When the reaction O-CrO2Cl* + H2O → O-CrO2(OH)* + HCl (co-reactant's ligand exchange; following O-H* + CrO2Cl2 → O-CrO2Cl* + HCl; the grafted Cr is bonded to one O of the surface) on α-cristobalite SiO2(101) with 4.9 single silanols per nm² (1.63 nm² cell) is calculated with transition-state theory on RPBE//r2SCAN+rVV10 (remark: r2SCAN+rVV10 missed its lab check on barriers; this method's largest rise lies between other states), the log10(k/s⁻¹) from the adsorbed state at 300 °C is 5.0 and the log10(k/s⁻¹) from the adsorbed state at 400 °C is 6.2.